a-Hf0.6B0.4O1.8/4H-SiC gate stack by r2SCAN with hybrid band edges (remark: a learned potential made the glass) → hole barrier 2.54 eV
a-TaO2.14N0.24/4H-SiC gate stack by r2SCAN with hybrid band edges (remark: a learned potential made the glass) → hole barrier 1.47 eV
a-Al2O3/Al3Nb interface by r2SCAN with HSE06 band edges (remark: a learned potential made the glass; doubtful) → hole barrier 4.56 eV
a-Mg2Ta2O7/4H-SiC gate stack by r2SCAN with hybrid band edges (remark: a learned potential made the glass) → hole barrier 2.54 eV
a-Al2O3/Re interface by r2SCAN with HSE06 band edges (remark: a learned potential made the glass; doubtful) → hole barrier 4.01 eV
a-Al2O3/Be interface by r2SCAN with HSE06 band edges (remark: a learned potential made the glass; doubtful) → hole barrier 4.74 eV
single-layer Bi2Se3/ZrTe2 interface by r2SCAN+rVV10 with HSE06 band edges (remark: this method failed a lab check: a barrier's change between two contacts, against spectra) → hole barrier 1.27 eV
Sr on amorphous Al2O3 by r2SCAN with HSE06 band edges (remark: a learned potential made the glass; doubtful) → hole barrier 5.03 eV
SnSr on amorphous HfO2 by r2SCAN with HSE06 band edges (remark: a learned potential made the glass; doubtful) → hole barrier 4.64 eV
a-HfO2/SrTi interface by r2SCAN with HSE06 band edges (remark: a learned potential made the glass; doubtful) → hole barrier 4.61 eV
a-HfSiO4/Pt3Cd interface by r2SCAN with HSE06 band edges (remark: a learned potential made the glass; doubtful) → hole barrier 4.05 eV
Fm-3m Al(111) on R-3m Bi2Se3(0001) by r2SCAN+rVV10 with HSE06 band edges (remark: this method failed a lab check: a barrier's change between two metals on one substrate) → hole barrier 1.20 eV
hexagonal Sc5Ge3(0001)/rhombohedral Bi2Se3(0001) stack by r2SCAN+rVV10 with HSE06 band edges (remark: this method failed a lab check: a barrier's change between two metals on one substrate) → hole barrier 0.771 eV
Ti3Tc on amorphous HfO2 by r2SCAN with HSE06 band edges (remark: a learned potential made the glass; doubtful) → hole barrier 4.25 eV
Hf3Pt on amorphous HfO2 by r2SCAN with HSE06 band edges (remark: a learned potential made the glass; doubtful) → hole barrier 4.47 eV
a-SiO2/PtSb interface by r2SCAN with HSE06 band edges (remark: a learned potential made the glass; doubtful) → hole barrier 4.81 eV
Ti3Sn on amorphous HfO2 by r2SCAN with HSE06 band edges (remark: a learned potential made the glass; doubtful) → hole barrier 4.27 eV
Sr3Ir on amorphous ZrO2 by r2SCAN with HSE06 band edges (remark: a learned potential made the glass; doubtful) → hole barrier 4.39 eV
a-SiO2/Nb3Mg interface by r2SCAN with HSE06 band edges (remark: a learned potential made the glass; doubtful) → hole barrier 5.91 eV
LaMg on amorphous Al2O3 by r2SCAN with HSE06 band edges (remark: a learned potential made the glass; doubtful) → hole barrier 5.03 eV
Pt3Ca on amorphous SiO2 by r2SCAN with HSE06 band edges (remark: a learned potential made the glass; doubtful) → hole barrier 5.77 eV
tetragonal TiAl3(101)/rhombohedral Ge4As2Te7(0001) stack by r2SCAN+rVV10 with HSE06 band edges (remark: this method failed a lab check: a barrier's change between two metals on one substrate) → hole barrier 0.0722 eV
hexagonal Ta2AlC(0001)/rhombohedral Bi2Se3(0001) stack by r2SCAN+rVV10 with HSE06 band edges (remark: this method failed a lab check: a barrier's change between two metals on one substrate) → hole barrier 0.943 eV
a-Si0.8Ca0.2O1.8/4H-SiC gate stack by r2SCAN with hybrid band edges (remark: a learned potential made the glass) → hole barrier 2.57 eV